DFT results

Within HSE06, rutile GeO2 (P42/mnm) is found to have a calculated energy band gap of 3.74 eV. Experiment gives it a band gap of 4.68 eV (rutile).
triclinic CrNbRuSe₆ (P1) was studied in r²SCAN+rVV10 (remark: the magnetic order is undecided), where its largest atomic magnetic moment equals 2.69 μ_B, its μ_0M_s equals 0.00 T, its magnitude of the spin polarisation P at the Fermi energy equals 0.00 % and its ferromagnetic stabilization energy relative to the lowest competing magnetic order equals -2 meV per magnetic atom.
Within r²SCAN+U+rVV10, NiCo2SnO6 (C2/m) is found to have a volume of 10.4 Å³ per atom.
monoclinic Ba₂NiPdO₅ (C2/c) was studied in r²SCAN+U, where its formation enthalpy equals -1.86 eV atom⁻¹.
Within r2SCAN, monoclinic CaLaScHfO₆ (P2₁) is found to have a modulus of rigidity of 87 GPa and a modulus of elasticity in tension of 223 GPa.
Within PBEsol+DMFT at 300 K with a fixed double counting, tetragonal SrLaFeTiSiN₃ (P4/nmm) (double counting: fixed, bands: pbesol, kelvin: 300) is found to have a magnetic-ion character at the poorer band edge in DMFT, set to 0 if gapless or if a wide band determines the gap of 0.00 %.
Within r²SCAN+rVV10, hexagonal SrP (P6̄2m) is found to have a formation enthalpy of -1.26 eV atom⁻¹.
SrYO(BO3) (Pnma) was studied in r2SCAN, where its density equals 4.36 g/cm³ and its cohesive energy equals 6.70 eV atom⁻¹.
monoclinic ZnZrTe₃ (Pm) was studied in r²SCAN+rVV10, where its volume equals 29.6 Å³ per atom.
orthorhombic SrCoO₂ (Pmn2₁) was studied in r2SCAN, where its magnetization M equals 0.00 μB per atom.
Th3Zr2Sb2S (P4/mmm) was studied in r2SCAN, where its modulus of rigidity equals 21 GPa and its modulus of elasticity in tension equals 59 GPa.
orthorhombic CuIr₃O₈ (Immm) was studied in r2SCAN, where its compression modulus equals 250 GPa.